Calculated properties

PtHfS2Se2 in #10
functional: PBE+D3(BJ)
shortest distance from Hf to its first shell of neighbours: 2.548 Å
longest distance from Hf to its first shell of neighbours: 2.658 Å

GaBaCuF6 in #149
functional: PET-MAD-S 1.6 (machine-learned potential)
bulk modulus: 60 GPa

MnPSe3 in #148, under +3% shear between [11-20] and [1-100]
functional: rev-vdW-DF2
remark: doubtful
hole mass (harmonic mean over directions): 1.014 m_e

Sb2ScAlO6 in #25
functional: rev-vdW-DF2
volume: 12.8 Å³ per atom

Co3Ge2S2 in #166, uniaxial [0001] strain of +2.4%
functional: PBEsol
density of states within about 0.2 eV of the Fermi level: 0.672 states/eV per atom
energy relative to the unstrained cell: 4.701 meV/atom
uniaxial stress, positive in tension: 4.611 GPa

B2 AlRu
functional: MACE-MPA-0 (machine-learned potential)
remark: without LO-TO splitting
highest zone-center phonon: 287 cm⁻¹

ZnTlY3P4 in #215
functional: BLYP
volume: 31.9 Å³ per atom

Pb3Ge5 in #8
functional: PBE
density: 6.644 g/cm³
mean distance to the nearest neighbour: 2.606 Å
lattice constant a: 16.45 Å
lattice constant b: 4.407 Å
lattice constant c: 7.643 Å
β of the conventional cell: 117.3 °